First-principles data

CaSiAs2 in I-42d was studied in r2SCAN meta-GGA, where its enthalpy of formation equals -0.70 eV per atom.
Within our DFT code (r2SCAN), Ta-doped WSe2 (10^20.6 cm⁻³) grown at 1000 °C with an anion share of 0.75 (remark: an upper limit) is found to have a log10(compensating charge concentration [cm^-3]) of 12.
SrSnS2 in P21/m was studied in r2SCAN+rVV10, where its mass density equals 4.29 g/cm³, its ΔE vs. competing phases equals 56 meV per atom and its atomisation energy per atom equals 4.35 eV per atom.
Within r2SCAN meta-GGA, HfNiP in Pnma is found to have a mean atomic volume of 13.7 Å³/atom.
theta-copper dialuminide was studied in r2SCAN meta-GGA, where its enthalpy of formation equals -0.16 eV per atom. In the lab, it shows a formation enthalpy of -9.75 kcal/mol (298 K).
Within r2SCAN+rVV10, LaLuSb2 in R-3m is found to have a mass density of 7.44 g/cm³, a ΔE vs. competing phases of 12 meV per atom, an atomisation energy per atom of 4.96 eV per atom and a DOS(E_F) of 0.11 per eV per atom.
TlPb2Cl7 in C2/m was studied in r2SCAN+rVV10, where its net spin moment equals 0.00 Bohr magnetons per atom.
Within r2SCAN+rVV10, Tl2CuCoCl6 in C2/m is found to have a mean atomic volume of 22.9 Å³/atom.
RhSiP in Pmn21 was studied in r2SCAN meta-GGA, where its net spin moment equals 0.00 Bohr magnetons per atom.
The (211) surface of Er5Pt3 in I4/mcm was studied in r2SCAN meta-GGA, where its surface formation energy equals 1.04 J/m².
Within r2SCAN meta-GGA, LiAgO in I4/mmm is found to have a net spin moment of 0.00 Bohr magnetons per atom.
Within VASP (PBEsol with hybrid band edges), 4H-SiC:Al ([Al] = 10^19.1 cm⁻³, growth temperature 1900 °C, anion share 1) is found to have a decimal logarithm of the hole number density per cubic centimetre of 16.73, a log10(compensating charge concentration [cm^-3]) of 15.5 and a thermodynamic supersaturation of -0.641 eV.
Si impurity in Al at 190 °C and +0.7 GPa was studied in DFT (PBEsol) (remark: positive pressure is hydrostatic tension), where its solute-vacancy binding energy E_b equals 0.0610 eV, its Ω_rel of the solute equals -2.75 Å3 and its attempt frequency Γ_0 equals 2.34 THz.
Ta2HgC in P63/mmc was studied in r2SCAN+rVV10, where its net spin moment equals 0.00 Bohr magnetons per atom.
thorium nitride bromide in P4/nmm was studied in r2SCAN+rVV10, where its mean atomic volume equals 21.2 Å³/atom.
Within DFT (PBE), Sr2LaCu4 in R-3m is found to have a mass density of 4.99 g/cm³, a ΔE vs. competing phases of 2 meV per atom, an atomisation energy per atom of 3.24 eV per atom and a DOS(E_F) of 0.71 per eV per atom.